We ran HISS on near-interface C interstitial in nitrided SiO2/4H-SiC on the polar faces (1.8 Å into the amorphous SiO2 from interface 1, the Si face, (0001), of 4H-SiC against nitrided SiO2, bonded to 1 C + 1 H at charge +2, bonded to 1 C + 2 Si at charge -2) (remark: one site in one model; its rebonding leaves an atom further out short of a bond; the defect moves or rebonds away from this site; not converged with the cell's size; the same calculation in HSE06 missed its lab check) and found that its Fermi level above the 4H-SiC VBM at which charge states +2 and 0 have equal formation energy is 0.83 eV.